Task: estimate the r2SCAN+rVV10 with HSE06 band edges + a polaron self-interaction correction result for an yttrium substitutional on boron (Y_B) in hexagonal BN (remark: may be too deep; less sure for a partly filled d or f shell; the host's gap may be too narrow).
Answer: transition level above valence band (+1/0) 1.20 eV and transition level below conduction band (+1/0) 4.31 eV

Task: estimate the r2SCAN+rVV10 result for S-site Te in free-standing 1T-SnS2 single layer (remark: such values missed their lab check).
Answer: transition level above valence band (+2/0) -0.04 eV, transition level below conduction band (+2/0) 1.99 eV and transition level relative to the vacuum level (+2/0) -7.15 eV

Q: What does DFT (r2SCAN) give for a-InGaZnO4 (cooled at 3 K/ps) with interstitial O (site with a peroxo group for q = 0, binding Ga (1.92 Å) and In (2.22 Å) through one O, Ga (1.94 Å) and In (2.14 Å) through the other) (remark: a learned potential made the glass; not checked against measurements, and a related check on crystals missed; one site in one model)?
A: The transition level above valence band (0/-2) is 0.96 eV.

Q: What does DD-r2SCAN give for a rhodium substitutional on zirconium (Rh_Zr) in monoclinic O2Zr [P2_1/c, no. 14] (spin magnetic moments of 1 and 0 μB in charge states -4 and -5, respectively, metastable in charge state -5) (remark: one charge is never the lowest (negative U); it has rearranged away from the named sites)?
A: The transition level above valence band (-4/-5) is 5.59 eV and the transition level below conduction band (-4/-5) is 0.42 eV.

Q: What does rev-vdW-DF2 give for the O adatom defect in free-standing monolayer BiOCl (remark: the same atoms are lower as another defect; a charge between them is left out, and may be lower; such values missed their lab check)?
A: The transition level above valence band (+2/0) is 0.47 eV, the transition level below conduction band (+2/0) is 2.28 eV and the transition level relative to the vacuum level (+2/0) is -7.19 eV.

Q: What does hybrid DFT (HSE06) give for Ti adatom on freestanding monolayer 1T-PtS2 (remark: the same atoms are lower as another defect; one charge is never the lowest in HSE06 (negative U); such values missed their lab check)?
A: The transition level above valence band (+1/0) is 0.48 eV, the transition level below conduction band (+1/0) is 2.21 eV and the transition level relative to the vacuum level (+1/0) is -6.54 eV.

Q: What does r2SCAN+rVV10 give for isolated silicon adatom on an unsupported 2H-MoTe2 monolayer (remark: the same atoms are lower as another defect; such values missed their lab check)?
A: The transition level above valence band (0/-1) is 1.34 eV, the transition level below conduction band (0/-1) is -0.17 eV, the transition level relative to the vacuum level (0/-1) is -3.73 eV, the transition level above valence band (-1/-2) is 1.73 eV, the transition level below conduction band (-1/-2) is -0.56 eV and the transition level relative to the vacuum level (-1/-2) is -3.34 eV.

Q: What does r2SCAN+rVV10 with HSE06 band edges give for As on Ga's site in zinc-blende GaSb [F-43m] (remark: an unsure finite-size correction; a charge may not be stable; spin-orbit coupling matters here, and is left out)?
A: The transition level above valence band (+2/+1) is 0.05 eV and the transition level below conduction band (+2/+1) is 0.83 eV.

Q: What does hybrid DFT (HSE06) give for Re substitutional at the W site of freestanding single-layer 2H-WSe2 (remark: such values missed their lab check)?
A: The transition level above valence band (+1/0) is 1.19 eV, the transition level below conduction band (+1/0) is 0.88 eV, the transition level relative to the vacuum level (+1/0) is -4.28 eV, the transition level above valence band (0/-1) is 1.96 eV, the transition level below conduction band (0/-1) is 0.12 eV and the transition level relative to the vacuum level (0/-1) is -3.52 eV.

Task: estimate the DD-r2SCAN result for interstitial N in β-Ga2O3 [C2/m] (net spin 2 μB at charge +1 and 1 μB at charge 0, in a metastable form at charge +1).
Answer: transition level above valence band (+1/0) 2.85 eV and transition level below conduction band (+1/0) 2.69 eV

Q: What does r2SCAN with HSE06 band edges give for an arsenic substitutional on oxygen (As_O) in C-type O3Sc2 (remark: the host's gap may be too narrow; this method missed its lab check)?
A: The transition level above valence band (+3/+1) is 2.59 eV, the transition level below conduction band (+3/+1) is 3.10 eV, the transition level above valence band (+1/-1) is 3.49 eV and the transition level below conduction band (+1/-1) is 2.20 eV.

Q: What does DD-RSH-CAM give for interstitial As in Ge4Se3S [P-1] (an ordered alloy) (remark: a lower state may be missing; a charge may not be stable; this method missed its lab check)?
A: The transition level above valence band (+3/+1) is 0.21 eV and the transition level below conduction band (+3/+1) is 1.20 eV.

Task: estimate the r2SCAN with HSE06 band edges result for a titanium substitutional on carbon (Ti_C) in beta-CSi (remark: less sure for a partly filled d or f shell; a charge may not be stable; an unsure finite-size correction; this method missed its lab check).
Answer: transition level above valence band (+3/+2) 0.22 eV and transition level below conduction band (+3/+2) 2.01 eV

Q: What does hybrid DFT (HSE06) give for Se-site Zr in free-standing 1T-ZrSe2 single layer (remark: the carrier is lower when delocalised; such values missed their lab check)?
A: The transition level above valence band (-1/-2) is 1.54 eV, the transition level below conduction band (-1/-2) is -0.33 eV and the transition level relative to the vacuum level (-1/-2) is -4.64 eV.

Q: What does r2SCAN with HSE06 band edges give for an iridium substitutional on germanium (Ir_Ge) in ordered Ge0.25Si0.75 [P-4m2, no. 115] (ordered alloy) (remark: spin-orbit coupling matters here, and is left out; less sure for a partly filled d or f shell; a charge may not be stable; this method missed its lab check)?
A: The transition level above valence band (0/-1) is 0.84 eV and the transition level below conduction band (0/-1) is 0.08 eV.

Q: What does r2SCAN with HSE06 band edges give for an interstitial nitrogen atom (N_i) in alpha-quartz O2Si (remark: a lower state may be missing; the host's gap may be too narrow)?
A: The transition level above valence band (+2/+1) is 1.20 eV, the transition level below conduction band (+2/+1) is 6.59 eV, the transition level above valence band (+1/0) is 2.23 eV, the transition level below conduction band (+1/0) is 5.56 eV, the transition level above valence band (0/-1) is 4.73 eV and the transition level below conduction band (0/-1) is 3.06 eV.